DFT results

With r2SCAN, we obtain for a Ga atom (bonded to 5 O; to 6 O without the defect; 3.89 Å from the defect) at an O vacancy (charge 0; the missing O was bonded to 2 In and 2 Ga; nearest metals In at 2.0 Å, In at 2.0 Å, Ga at 2.1 Å, Ga at 2.5 Å and Ga at 3.1 Å) in amorphous ternary oxide containing indium and gallium in a mole ratio of 1 to 5 (remark: such values missed their lab check; a learned potential made the glass) a ⁷¹Ga QCC (C_Q) of 10.8 MHz and an electric-field-gradient (EFG) asymmetry η of 0.62.
Calculations on a C atom (in C8H10O2Ru; bonded to 3 H and C; one of 2 alike) of reacted tricarbonyl(2,3-dimethylbutadiene)ruthenium (split into C8H10O2Ru (on Al and Ru) and CO (on Ru)) on RuAl(110) (clean surface) (adsorbate coverage of 1.00 per nm²) with r2SCAN on r2SCAN+rVV10 geometries (remark: other products may be lower; a charge-transfer final state, so the main line may lie higher) yield a Bader charge of C with the core hole (hole charge included) of -1.10 e and a ΔN_Bader of the adsorbate (core-hole state minus ground state, overestimates charge transfer) of 0.79.
Calculations on a substitutional copper impurity at the hafnium site in monoclinic HfO2 in #14 (charge -2, spin 1/2, about C1 symmetry, nucleus: O with 4 Hf at 2.12 to 2.25 Å, 4.4 Å from the atom with the most spin) with r2SCAN on HSE06 geometries yield a quadrupolar coupling constant χ of oxygen-17 of -0.76 MHz and a N↑ − N↓ in the atom's Voronoi cell of 0.007 electrons.
With HSE06, we obtain for V_O in TiN(001)/a-Ta2O5/TiN(001) with 5.2 additional O/nm² (1.9 Å from the outermost electrode layer at interface 2, site with 1 Ta + 1 Ti nearest neighbours, areal density 8.6×10¹³ cm⁻²) (remark: one site in one model; only metastable here; not checked against measurements) a defect formation energy at the electrode Fermi level, referenced to O2 molecules of 2.90 eV, an energy change for transferring the O from this site into the electrode in place of an inner N, which shifts towards or into the interface (negative when favourable) of 3.13 eV, an O scavenging energy, site to pre-existing electrode N vacancy (negative if favorable) of -1.37 eV and an energy to move O from this site to the nearer interface (negative if favorable) of 0.16 eV.